DFT results

Crystal; Case; Method; Remark; Result
In-Ga-Zn oxide (amorphous, 3:1:2 metal atomic ratio); "O atom (bonded to 1 In, 1 Ga and 2 Zn; 3.94 Å from the defect) at an O vacancy holding one H (charge -1; as H on metal; the missing O was bonded to 2 In, 1 Ga and 1 Zn; nearest metals Ga at 1.9 Å, Zn at 1.9 Å, In at 2.1 Å, In at 2.3 Å and In at 3.7 Å)"; r²SCAN; "such values missed their lab check; a learned potential made the glass; metals trap two of the electrons, and in HSE06 such forms are almost never as stable as charge +1"; "¹⁷O quadrupole coupling constant (C_Q) -2.93 MHz; asymmetry parameter of the nuclear quadrupole interaction 0.65"
the gas-phase dissociative ionization e⁻ + Ru(OH)4 → Ru(OH)3 + OH⁺ + 2 e⁻; -; r2SCAN-D4//ωB97X-D3(BJ); not checked against measurements; thermodynamic energy threshold E_thr at 0 K 15.99 eV